First-principles data

formula	system	functional	remark	E_V-referenced ε(+3/+2) of bixbyite In2O3 [eV]	E_V-referenced ε(+3/+1) of bixbyite In2O3 [eV]	E_V-referenced ε(+2/+1) of bixbyite In2O3 [eV]
W on In's site with added H near the interface of amorphous Al2O3 on bixbyite In2O3(001)	6.6 Å into the bixbyite In2O3 from interface 1	DFT-HSE06	one site in one model; one charge is only metastable; the passivant doesn't stay bonded at the defect; this method missed its lab check	3.30	3.11	2.91